Calculated properties

Calculations on a short-circuited ZrB2(0001)/Hf0.5Zr0.5O2(001)/ZrB2(0001) capacitor with a polar Pca2_1 film and Zr-terminated electrodes (8 cation planes thick, ordered alloy, AlB2-type ZrB2 strained to fit the film, abrupt single-domain model, polarization counted from cubic fluorite, planes counted from the interface that the polarization points away from) with r2SCAN+rVV10 (remark: not checked against measurements; the film became distorted at an interface) yield a mean cation Bader charge q_Bader in cation plane 1 of 2.21 e, a mean cation Bader charge q_Bader in cation plane 2 of 2.67 e, a mean cation Bader charge q_Bader in cation plane 3 of 2.67 e, a mean cation Bader charge q_Bader in cation plane 4 of 2.67 e, a mean cation Bader charge q_Bader in cation plane 5 of 2.67 e and a mean cation Bader charge q_Bader in cation plane 6 of 2.62 e.

Calculations on V_{In}–Ga_{Zn} in IGZO (InGaZnO4) (space group P2/m, no. 10) (Ga and Zn ordered in rows, charge -1, spin 1/2, on the In site with 6 O at a mean 2.19 Å, about Cs symmetry, nucleus: Zn with 5 O at 1.96 to 2.22 Å, 2.02 Å from the atom with the most spin) with r2SCAN on HSE06 geometries yield a CQ(⁶⁷Zn) of -11.0 MHz and a Voronoi spin population of the atom of 0.022 electrons.

Calculations on the gas-phase reaction Rh(allyl)(C2H4)2 + H2 → RhH(C2H4)2 + propene with ωB97M-V//PBE0-D3(BJ) (remark: not checked against measurements; the saddle lies below the separated products; oxidative addition wasn't searched) yield an enthalpy of activation at 298 K (one step, relative to separated reactants) of 49.0 kJ mol⁻¹, a single-step Gibbs energy of the transition state relative to separated reactants at 298 K and 1 bar of 87 kJ mol⁻¹, a single-step Gibbs energy of the transition state relative to separated reactants at 500 K and 1 bar of 113 kJ mol⁻¹ and a single-step Gibbs energy of the transition state relative to separated reactants at 700 K and 1 bar of 139 kJ mol⁻¹.

With r2SCAN+rVV10, we obtain for ZrO2, tetragonal, S.G. P42/nmc, cation sites 3.12% Mg and 3.12% Mo (fully relaxed, single Zr30MgMoO64 SQS) a mean Born dynamical charge of Mg of 2.34 e, a mean Born dynamical charge of Zr of 5.45 e, a mean Born dynamical charge of Mo of 5.83 e and a mean Born dynamical charge of O of -2.68 e.

Calculations on the splitting of adsorbed C2H5 into adsorbed CH3CH and one hydrogen adatom on the silicon-terminated (210) face of TiSi (axis lengths b < c < a) with harmonic transition-state theory on r2SCAN+rVV10//rev-vdW-DF2 (remark: the same calculation in rev-vdW-DF2 missed its lab check on barriers; the barrier may be too low, as DFT didn't follow the whole path) yield a 200 °C forward rate constant, log10(k/s⁻¹) of 6.7, a 300 °C forward rate constant, log10(k/s⁻¹) of 7.7, a 400 °C forward rate constant, log10(k/s⁻¹) of 8.4 and a log10 of the backward rate constant in site⁻¹ s⁻¹ at 300 °C and unit coverages of 5.0.

With RPBE//rev-vdW-DF2, we obtain for the loss of one H atom from adsorbed PH3 to the Ni/Si-terminated NiSi(111) surface, leaving PH2* and H* (remark: not checked against measurements) a reaction energy relative to isolated adsorbed species, without coadsorbate interactions of -0.85 eV.

Calculations on the Y_{Sn} defect in cassiterite (stannic oxide) with DD-RSH-CAM (remark: a lower state may be missing; the carriers may be the host's own; a charge may not be stable; a further charge may be stable; this method missed its lab check) yield a highest stable defect charge state of 1 e.

With r2SCAN+rVV10//rev-vdW-DF2, we obtain for Ta(CH3)3Cl2* + AlH2* -> Ta(CH3)3Cl* + AlH2Cl* on Al-terminated Al3Ta (110) (remark: this method puts whole depositions too far uphill; an adsorbed state has a lower form, perhaps behind a barrier) a reaction energy relative to isolated adsorbed species, without coadsorbate interactions of -2.50 eV.